Computed values

Within rev-vdW-DF2, CH3CHO adsorbed on the Al-terminated RuAl(100) surface is found to have a shortest C-Al distance (adsorbate C, surface Al) of 2.06 Å, a shortest O-Al distance (adsorbate O, surface Al) of 1.77 Å, a maximum C-H bond length within the adsorbate of 1.11 Å, a C-C bond length of the adsorbed species of 1.52 Å and a d(C–O) in the adsorbate of 1.45 Å.